r2SCAN run on CdK2Se4Si [#121] finished: minimum optical phonon frequency ω_min at the Γ point (imaginary modes negative) = 36.07 cm^-1
r2SCAN run on AlFeLa2O6 [#123] finished: largest on-site spin moment = 4.017 Bohr magnetons
r²SCAN+SOC run on TaRu2In [Fm-3m], +2.25% shear strain between [110] and [001] (remark: doubtful: the average over energy may be far from the value at the Fermi level itself, and can even change the other way) finished: average DOS within approximately ±0.2 eV of the Fermi level = 0.120 states/eV per atom
PBEsol run on AgEuFTe [#129], -3% uniaxial strain along [110] finished: avg. transverse strain εT = 1.169 %
HSE06 run on Co4InSbSn2 [#139], on the lattice of Ag4InSn2Sb finished: net spin moment = 0.9 μ_B/atom
SevenNet-l3i5 (machine-learned potential) run on Lu2O [#164] finished: bulk modulus K = 71 GPa
r2SCAN run on CLiSc2Sn [#123] finished: average DOS within approximately ±0.2 eV of the Fermi level = 0.374 states/eV per atom
rev-vdW-DF2 run on CrPTe3 [C2/m] finished: average Te-site bond length (3 nearest neighbors) = 2.687 Å
rev-vdW-DF2 run on Cl2CrF [#71] finished: computed bandgap energy = 0.8 eV
r²SCAN+D3(BJ) run on NbS3-I [#2] finished: atomic volume = 19 Å³ per atom
r²SCAN+D3(BJ) run on O11Sc2Si4 [#2] (remark: doubtful) finished: hole conductivity effective mass (directional harmonic mean) = 5.635 m₀
r2SCAN run on AuBaO2 [#65] finished: E_f = -1.6 eV/atom
r²SCAN+D3(BJ) run on C4H4Cl2 [P-1] finished: atomic volume = 13 Å³ per atom
BEEF-vdW run on InSSb3Te5 [#8] finished: E_f = -0.2 eV/atom
PBEsol run on HfZrNbSe6 [P3m1] finished: density ρ = 7.044 g/cm³, mean nearest-neighbor separation = 2.743 Å, a-axis length = 4.357 Å, unit cell dimension c = 12.00 Å, average Nb-site bond length (6 nearest neighbors) = 2.703 Å
PET-OMAD-S (machine-learned potential) run on Ag2AuCdSc4 [#166] finished: bulk modulus K = 88 GPa